Calculated properties

At the r2SCAN level, BaSrScNbO6 (Cm) shows a shortest distance from Sr to its first shell of neighbours of 2.637 Å and a longest distance from Sr to its first shell of neighbours of 3.145 Å.
At the r2SCAN level, SrV2O6 (C2/m) shows a shortest distance from Sr to its first shell of neighbours of 2.456 Å and a longest distance from Sr to its first shell of neighbours of 2.481 Å.
According to r2SCAN, Ra2SrCaBr8 (C2/m) has a shortest distance from Sr to its first shell of neighbours of 3.127 Å and a longest distance from Sr to its first shell of neighbours of 3.285 Å.
According to r2SCAN, BaSrBi2S5 (Cm) has a shortest distance from Sr to its first shell of neighbours of 2.989 Å and a longest distance from Sr to its first shell of neighbours of 3.274 Å.
According to r2SCAN, SrAl2O4 (C2) has a shortest distance from Sr to its first shell of neighbours of 2.506 Å and a longest distance from Sr to its first shell of neighbours of 2.695 Å.